Computed values

Crystal; System; Method; Remark; Nuclear quadrupole coupling constant C_Q of ¹⁷O [MHz]; Quadrupolar asymmetry parameter η_Q
amorphous InGaZnO4 with a low mass density of 4.75 g cm⁻³; O atom (bonded to 2 In and 1 Ga at 1.85 to 2.15 Å), pristine structure from quench run 5; r2SCAN meta-GGA; "such values missed their lab check; a learned potential made the glass"; 4.73; 0.09